Simulation summary

formula & symmetry & case & functional & lattice strain perpendicular to the (0001) planes [%] \\
\hline
ordered Ga$_{0.75}$Al$_{0.25}$P$_{0.25}$As$_{0.75}$ & R3m & -1% biaxial strain in the (0001) plane & PBEsol & 0.485 \\
Hf$_4$ZrTa$_5$Si$_6$ & P3 & +2.4% biaxial strain in the (0001) plane & PBEsol & -0.995 \\
TaNb$_2$CN$_2$ & P3m1 & +1.5% biaxial strain in the (0001) plane & PBEsol & -0.471 \\
ordered Mg$_{0.5}$Zn$_{0.5}$O & R3m & -1.2% biaxial strain in the (0001) plane & PBEsol & 0.907 \\
Al$_4$HfZrC$_5$ & R3m & -0.75% biaxial strain in the (0001) plane & r²SCAN & 0.303 \\
TiTaSi$_2$ & R-3m & -1% biaxial strain in the (0001) plane & PBE & 1.433 \\
ordered Mg$_{0.5}$Zn$_{0.5}$SnO$_3$ & R3 & +1% biaxial strain in the (0001) plane & PBEsol & -0.818 \\
LaAl$_3$C$_3$ & P6$_3$/mmc & +2.4% biaxial strain in the (0001) plane & PBEsol & -1.048 \\
CuAlC2O6 & R-3 & -0.75% biaxial strain in the (0001) plane & PBEsol & 0.753 \\
In6WO12 & R-3 & +4.5% biaxial strain in the (0001) plane & PBEsol & -3.550 \\
GeSi7 & R3 & -4.5% biaxial strain in the (0001) plane & PBEsol & 2.897 \\
CoNiSe$_2$ & P-3m1 & -1% biaxial strain in the (0001) plane & PBEsol & 1.056 \\
NbReS$_2$Se$_2$ & R3m & +3% biaxial strain in the (0001) plane & PBE+D3(BJ) & -0.601 \\
In3GaAs4 & R3m & +1.6% biaxial strain in the (0001) plane & r²SCAN & -0.866 \\
ordered In$_{0.25}$Ga$_{0.125}$Al$_{0.625}$N & P3m1 & -0.8% biaxial strain in the (0001) plane & PBE & 0.423 \\
silicon carbide & P-6m2 & +1.2% biaxial strain in the (0001) plane & rev-vdW-DF2 & -0.278 \\
ordered InSe$_{0.5}$S$_{0.5}$ & R3m & +1.5% biaxial strain in the (0001) plane & PBE+D3(BJ) & -1.281 \\
MoSeTe & P3m1 & +0.75% biaxial strain in the (0001) plane & PBE+D3(BJ) & -0.319 \\
HfNb4C2N3 & R3m & +1.6% biaxial strain in the (0001) plane & PBEsol & -1.422 \\
MgZn3O4 & P3m1 & -1.5% biaxial strain in the (0001) plane & PBE & 1.401 \\
VReS4 & #164 & (0001) in-plane biaxial strain of +0.5% & PBE+D3(BJ) & -0.285 \\
ordered TiSi$_{0.5}$Ge$_{0.5}$ & P-6m2 & -1.6% biaxial strain in the (0001) plane & PBEsol & 1.874 \\
TlInS$_3$ & R3m & +1% biaxial strain in the (0001) plane & PBE+D3(BJ) & -1.133 \\
WVS4 & #187 & (0001) in-plane biaxial strain of -2% & PBE+D3(BJ) & 0.587 \\